Computed values

Compound & Case & Functional & Remark & Reaction energy of the ligand's uptake [eV] \\
\hline
fluorine-terminated m-HfO2(-111) with a F surface density of 18.3 nm⁻² & reaction Hf* + F* + SiCl4(g) → HfCl* + SiFCl3(g) at a top Hf atom (originally bonded to 6 F; already out on the surface, 6.3 Å from its lattice site), after surface restructuring, in a cell of 1.31 nm² & r2SCAN+rVV10 & not checked against measurements; the surface has many rebuilt forms, and lower ones may exist; the surface is metastable, as it has a lower form & -0.32 \\